r2SCAN gives CaO$_{12}$S$_{3}$Ti [R3c] a first-order pressure coefficient of the electronic gap of 67.3 meV/GPa, a theoretical dE_g/d ln V of -4.06 eV, a theoretical hydrostatic deformation potential of the lowest direct gap (dE/d ln V) of -4.06 eV and a bulk modulus under hydrostatic loading of 60.3 GPa. r2SCAN+U gives MgO$_{7}$P$_{2}$V [P$\bar{1}$] a first-order pressure coefficient of the electronic gap of 12.8 meV/GPa, a theoretical dE_g/d ln V of -1.02 eV, a theoretical hydrostatic deformation potential of the lowest direct gap (dE/d ln V) of -1.88 eV, a d(log moment)/d(log volume) of 0.01 and a bulk modulus under hydrostatic loading of 79.6 GPa.